At the DFT (r2SCAN) level, MnPt5Zn4 (P4/mmm) shows a mean atoms-in-molecules (AIM) charge on Mn of 0.99 e, a mean atoms-in-molecules (AIM) charge on Pt of -0.73 e and a mean atoms-in-molecules (AIM) charge on Zn of 0.66 e.
According to DFT (r2SCAN), Ga3Sn5 (Cmmm) has a volume of 24 Å³ per atom.
According to r²SCAN+rVV10, La4BiTe3 (Cmmm) has a CIE L* of 56, a CIELAB a* of 2, a CIELAB b* of -6 and a C*ab of 6.
At the r²SCAN+rVV10 level, Tl2Ge2Se5 (C2/c) shows a mean Tl Bader volume of 31.1 Å3, a mean Ge Bader volume of 15.3 Å3 and a mean Se Bader volume of 33.4 Å3.
According to DFT (r2SCAN), CaPd6Ag5 (Immm) has a volume of 17 Å³ per atom.
At the r²SCAN+rVV10 level, Cs2PbCu2Cl6 (C2/m) shows a mean Cs Bader volume of 39.4 Å3, a mean Pb Bader volume of 23.8 Å3, a mean Cu Bader volume of 15.1 Å3 and a mean Cl Bader volume of 32.4 Å3.
At the DFT (r2SCAN) level, NbNiSi2 (P4/nmm) shows a modulus of rigidity of 124 GPa, an elastic modulus of 304 GPa, a Poisson ratio of 0.22, a density of 6.28 g/cc, a B of 183 GPa and an A^U of 0.31.
According to hybrid DFT (HSE06), RbTcF5 (C2/c) has a computed energy band gap of 3.4 eV.